Computed values

With r2SCAN molecular dynamics, we obtain for the recoil ejection of HfBr from the surface of reconstructed bare monoclinic HfO₂(001) with O then replaced by 2 Br at 0.9 per nm² (kick along the outward normal to the group HfBr as a whole with ligands that it shared with its neighbours, which has 5 Hf-O and 2 Br-Hf bonds to the surface and whose Hf lies 1.92 Å below the highest atom, 1.06 nm² cell at 0 K, one trajectory after a recoil of 20.49 eV, the departing fragment being the kicked atoms with any ligands that hung on them, less any that have broken away) a Δz_frag at t = 14.5 fs of 0.56 Å, a Δz_frag at t = 28.95 fs of 1.08 Å, a Δz_frag at t = 41.56 fs of 1.50 Å, a Δz_frag at t = 57.33 fs of 2.01 Å, a Δz_frag at t = 76.38 fs of 2.58 Å and a Δz_frag at t = 94.59 fs of 3.04 Å.

Calculations on an oxidative-addition intermediate in the homogeneous gas reaction between RuCl₂(CO)₂ and N₂H₄ that produces Ru(NH₂)₂Cl₂(CO)₂ (singlet, with both the old and the new bonds) with r2SCAN-D4//ωB97X-D3(BJ) (remark: not checked against measurements) yield a relative enthalpy ΔH at 298 K (isolated reactants taken as zero) of -192.1 kJ mol⁻¹.

With HSE06, we obtain for F_Se in free-standing monolayer 2H-WSe₂ under 2% biaxial tensile strain (remark: such sites, shapes and spins missed their lab check) a net magnetic moment from spin at q = -1 of 0.0 μ_B, a minimum F–W distance for defect charge -1 of 2.13 Å and a Bader charge on F (q = -1) of -0.77 e.

With binary-encounter-Bethe (BEB) theory on G0W0 levels//ωB97X-D3(BJ), we obtain for gaseous AlMe(NMe2)2 (name: bis(dimethylamido)(methyl)aluminium) (remark: not checked against measurements) an electron kinetic energy at the ionisation cross-section peak (E_peak) of 71 eV.

Calculations on ZrO2 in Pca21 (polar orthorhombic structure, axes b < c < a, in tension along [010], other stresses relaxed) with RPBE (remark: the same calculation in r2SCAN missed its lab check; the crystal gives way abruptly) yield an ideal tensile strength (first maximum of the true stress) of 28.6 GPa.

Calculations on diffusion of interstitial magnesium in IrO₂ in #136 with RPBE on r2SCAN geometries (remark: not checked against measurements; a structure wasn't relaxed in its final electronic state) yield a highest saddle-point energy along the Mg diffusion path relative to bulk Mg of -0.26 eV.

Calculations on the band of the O-H stretch of hydrogen-bonded OH bonded to Si and Ta (one mode per cell) at the reacting site before the step Ta-O-H* + HfCl4 → Ta-O-HfCl3* + HCl (earlier: TaCl5 binds at O-H and loses Cl as HCl, then H2O replaces the grafted group's Cl with OH, releasing HCl (four times)) on OH-terminated α-cristobalite SiO₂(101) with 4.9 single Si-OH groups per nm² (1.6 nm² cell) with r2SCAN+rVV10 (remark: such values missed their lab check in r2SCAN+rVV10; rough for a hydrogen-bonded group) yield an anharmonic wavenumber estimated from a Morse potential of 3460 cm-1.

Calculations on the gas-phase reaction SnF(hmds) + e⁻ → SnF + hmds⁻ (hmds: bis(trimethylsilyl)amido) with r2SCAN-D4//ωB97X-D3(BJ) (remark: not checked against measurements) yield a thermodynamic threshold energy at 0 K of 0.96 eV.

With r2SCAN+rVV10, we obtain for the reaction 1/2 O2(g) → O(surface) on initially unpassivated iridium (111) surface with oxygen adsorbed to an areal density of 11.8 atoms/nm² (0.76 nm² cell) (remark: this method missed its lab check; a rebuilt layer, which a real surface needn't reach) a mean energy change of the reaction on going from zero to this coverage of -1.52 eV and a mean energy change of the reaction on going from 7.9 nm⁻² to this coverage of -0.97 eV.

Calculations on the reaction O-H* + Ti(OEt)4 → O-Ti(OEt)3* + EtOH (first ligand exchange) on hydroxylated anatase TiO₂(001) with 4.7×10¹⁴ cm⁻² terminal OH groups (1.28 nm² cell) with r2SCAN+rVV10 yield a ΔE_ZPE of adsorption, prior to reaction of 0.02 eV.

With PBEsol on rescaled r2SCAN geometries, we obtain for a free-standing 0.43 nm diameter [110] nanowire of HfN in #225 (4 atoms per repeat, as Hf2N2) (remark: not checked against measurements) a per-atom excess energy E_exc vs. bulk (0 K) of 1.838 eV atom⁻¹ and a surface excess energy based on nominal area at 0 K of 2.78 J m⁻².

With r2SCAN ΔSCF, we obtain for a nearest-neighbor S_N–B_Al pair in wurtzite AlN (charge -1, atom: Al with 3 N at 1.86 to 1.87 Å and 1 S at 2.17 Å, 2.2 Å from the defect) (remark: such values missed their lab check, which had only other elements) an Al 2p core-level shift relative to the perfect crystal of -0.44 eV, an initial-state component of the aluminum 2p XPS chemical shift, referenced to the defect-free host of -0.31 eV and a final-state contribution to the Al 2p core-level shift relative to the perfect crystal of -0.13 eV.

Calculations on rock-salt ZnO with 4.17% Ga substitution and 2.08% compensating cation vacancies (both per cation site) (stress-free, one quasi-random Zn45Ga2O48 cell) with HSE06 on r2SCAN+rVV10 geometries (remark: the same calculation in r2SCAN+rVV10 missed its lab check) yield a total energy difference with respect to the wurtzite phase of 235.6 meV per formula unit.

Calculations on the SiCl₂–Cl bond-breaking step SiCl₃* → SiCl₂* + Cl* on Ni-terminated δ-Ni₂Si(100) (b < a < c) with 13.4 Si nm⁻² preadsorbed (1.05 nm² cell) with r2SCAN+rVV10//rev-vdW-DF2 (remark: not checked against measurements; the surface itself rearranges; the layer rearranges into a higher form than its reference, and a lower one may exist) yield a ΔE_r (each adsorbed species calculated separately) of -1.03 eV.

With r2SCAN ΔSCF, we obtain for an O atom (of a hydroxyl; neighbours Ga at 1.91 Å (which has 5 O), Ga at 2.07 Å (5 O), In at 2.31 Å (6 O); H at 1.003 Å; 1.0 Å from the defect) at interstitial H (charge +1; as a hydroxyl; nearest metals Ga at 2.3 Å, Ga at 2.5 Å, Ga at 2.6 Å, In at 2.8 Å and In at 2.9 Å) in indium gallium oxide (amorphous, 1 In per 2 Ga) (remark: a learned potential made the glass; without the cell's charged background, about 0.2 eV higher per unit of positive charge) a core-electron binding energy shift ΔCEBE of O 1s from the O mean in the defect-free film of 1.63 eV.

Calculations on a surface Si atom (bonded to 3 N, and to O of the adsorbate; 1.8 Å below the adsorbate-free surface's top heavy atom) beside reacted 2,2,6,6-tetramethyl-3,5-heptanedione (enol) (inserted into a surface Si-N bond) on a-Si₃N₄ surface at coverages of 4.3 nm⁻² for NH₂ and 4.3 nm⁻² for NH (coverage 0.43 per nm²) with PBEsol ΔSCF on r2SCAN+rVV10 geometries (remark: its lab check passed, but had no case like this; one small patch, and a learned potential made the glass; the surface is metastable, as it has a lower form; other products may be lower) yield a Si 2p3/2 BE (vs. E_vac of the adsorbate-free surface, one-point calibration to experiment) of 105.47 eV and a binding energy offset of the silicon 2p3/2 photoemission peak from the substrate's own peak of 0.36 eV.

With r2SCAN molecular dynamics, we obtain for a recoiling N atom in BN in #216 (bonded to 4 B, 184-atom cell at 0 K, kicked along [0.32 -0.48 1], 26° from pointing at a bonded neighbour, on a line that passes 0.6 Å from the N atom 4.4 Å ahead) a maximum kinetic energy of any atom other than the PKA at a recoil energy of 51.4 eV of 12.9 eV, a maximum kinetic energy of any atom other than the PKA at a recoil energy of 56.3 eV of 13.7 eV and a maximum kinetic energy of any atom other than the PKA at a recoil energy of 61.6 eV of 14.7 eV.

Calculations on palladium diffusing by the vacancy mechanism in RhSi in #62 (on Si's site, paired with a vacancy of Si, axes b < a < c) with RPBE on r2SCAN geometries (remark: not checked against measurements) yield a solute–vacancy binding energy (positive = attractive) of 0.42 eV.

With r2SCAN ΔSCF, we obtain for the nearest metal to an H on metal at interstitial H (charge -1) in indium zinc oxide (amorphous, 1 In per 3 Zn) (remark: not checked against measurements; a learned potential made the glass; some sites may ionize in a larger cell; some sites aren't minima in HSE06; some sites include a lasting rearrangement of the glass; most sites probably have a lower form) a 1-standard-deviation spread of the Zn 2p XPS chemical shift over the 26 sites at which that atom is zinc of 0.25 eV.

Calculations on an ordered monolayer of the carboxylic acid C11H5F17O2 (R-COOH → RCOO* + ½ H2, R = 1H,1H,2H,2H-perfluorodecyl) on uncoated NiAl(110) substrate (2.47 molecules per nm², 2 per cell) with r2SCAN+rVV10 on rev-vdW-DF2 geometries (remark: this kind of calculation missed its lab check; such changes were mostly too negative) yield a Φ_coated − Φ_uncoated of -0.36 eV.

With harmonic transition-state theory on r2SCAN+rVV10//rev-vdW-DF2, we obtain for the reaction Ru(CH3)Cp(CO)2* → RuCp(CO)2* + CH3* on Ru(0001) precovered with 7.5 NH per nm² (1.59 nm² cell) (remark: the same calculation in rev-vdW-DF2 missed its lab check on clean surfaces' barriers; the layer has a lower arrangement that the search missed; may be too fast, as any rise to the separated fragments isn't counted) a base-10 logarithm of the forward reaction rate constant in s⁻¹ at 200 °C of 1.7, a base-10 logarithm of the forward reaction rate constant in s⁻¹ at 300 °C of 3.7, a base-10 logarithm of the forward reaction rate constant in s⁻¹ at 400 °C of 5.1 and a log10 of the reactive sticking coefficient at 300 °C, neglecting site blocking by the layer of 0.0.

With transition-state theory on r2SCAN+rVV10, we obtain for the etch step *In + *OH + HF(g) → *In-F + H2O(g) (HF turning OH into H2O; once the site has reacted with 1 HF) on bare bixbyite In2O3(111) (1.78 nm² cell) (remark: not checked against measurements; the barrier may be largely the molecule's release from another site) a log10 of the forward rate per vacant site (s⁻¹) from the gas at a reactant partial pressure of 1 Torr and 600 °C of 3.8, a decadic logarithm of the barrier-crossing rate constant in s⁻¹ from the adsorbed state at 25 °C of -6.4, a decadic logarithm of the barrier-crossing rate constant in s⁻¹ from the adsorbed state at 250 °C of 2.5 and a decadic logarithm of the barrier-crossing rate constant in s⁻¹ from the adsorbed state at 600 °C of 7.3.

With r2SCAN, we obtain for an extra Ni atom in amorphous SiO2 of ordinary density, built by bond switching (charge +1, Fermi level at mid-gap, mean over cells' lowest sites) (remark: not checked against measurements; the glass is a bond-switching model) a heat of solution relative to bulk Ni of 2.41 eV and a solution energy relative to an isolated Ni atom of -2.18 eV.

With PBEsol on HSE06 geometries, we obtain for a nearest-neighbor Vac_As–Ga_As pair in zinc-blende GaAs in #216 (charge 0, spin 1/2, about C1 symmetry, nucleus: As with 4 Ga at 2.45 to 2.47 Å, 4.21 Å from the atom with the most spin) (remark: the sign means little, as η is near 1) a quadrupole coupling constant e²qQ/h of ⁷⁵As of 14.3 MHz.

With HSE06 on r2SCAN+rVV10 geometries, we obtain for polar o-phase (Pca21) HfO₂ containing uncompensated O vacancies at a site concentration of 3.12% (clamped to the polar phase's (111) plane at +2% biaxial strain, in its own lowest orientation, Hf32O62 cell) (remark: not checked against measurements) a calculated band gap (counting any defect levels) of 2.07 eV.

With HSE06 on r2SCAN geometries, we obtain for silicon-doped InAlP₂ (P-4m2) containing 6.8×10²⁰ cm⁻³ of substitutional Si_In (6.25% of that sublattice) (ordered alloy, periodic array of neutral dopants, at the undoped r2SCAN lattice, no spin-orbit coupling) (remark: this method missed its lab check) a rigid-band optical mass m*_opt along c of the undoped crystal at matched electron density of 0.353 mₑ and an optical effective mass perpendicular to the c axis (undoped host, rigid bands, same electron concentration) of 0.482 mₑ.

With DD-RSH-CAM, we obtain for Bi on S's site in 1T-HfS2 in P-3m1 (remark: spin-orbit coupling matters here, and is left out; a charge may not be stable; this method missed its lab check) a (+1/0) donor level above the valence band of 1.38 eV, a (+1/0) donor level below the conduction band of 0.68 eV, a (0/-1) acceptor level above the valence band of 1.47 eV and a (0/-1) acceptor level below the conduction band of 0.59 eV.

With HSE06 (relaxed in HSE06), we obtain for H_i in a-InGaSnZnO (In:Ga:Sn:Zn = 2:1:1:2) (145-atom sample no. 3, Fermi level at the conduction band minimum, against ½H2) (remark: a learned potential made the glass; not checked against measurements) a formation energy at the most stable site in charge state +1 of -0.93 eV and a ΔE_f(q = -1) at the lowest-energy site, with q = -1 limited to the hydride of 0.49 eV.

Calculations on one C atom on a suspended h-BN monolayer with a B-centred tetravacancy (the B and its three nearest neighbours removed) with r2SCAN+rVV10 (remark: not checked against measurements; roughly relaxed, and needn't be a minimum or a saddle) yield an energy relative to the gas-phase atom at the neck of the widest pore of -0.25 eV.

With HSE06, we obtain for interstitial O near the interface of SiO2 on 4H-SiC(11-20) (1.0 Å into the amorphous SiO2 from interface 2, bonded to 2 Si at charge +2, bonded to 2 Si at charge -2) (remark: one site in one model; its rebonding leaves an atom further out short of a bond; this method missed its lab check) an A_iso(C-13) at the site of maximum spin density, q = -1 of 94.5 MHz.

With r2SCAN, we obtain for a nearest-neighbor Gaᵢ–B_Ga pair in hexagonal GaN (charge +1, Cs symmetry, local vibrational mode: the highest of 2, mainly a stretch of N-B) an isotopic shift Δν in the harmonic approximation (¹⁰B relative to ¹¹B at the B atom of the defect) of 55.1 cm-1 and an isotopic shift in harmonic frequency on replacing ¹⁴N with ¹⁵N at a site 1.27 Å from the defect's B of -22.6 cm-1.

Calculations on Al on Sc's site next to Zr on Sc's site in cubic Sc2O3 in Ia-3 (charge -1, on the Sc site with 6 O at 2.12 Å and the Sc site with 6 O at 2.08 to 2.16 Å, atom: O with 1 Al at 1.99 Å, 2 Sc at 2.12 to 2.18 Å and 1 Zr at 2.22 Å, 2.0 Å from the defect) with HSE06 ΔSCF on r2SCAN geometries (remark: such values missed their lab check) yield an O 1s core-level shift relative to the perfect crystal of -0.20 eV.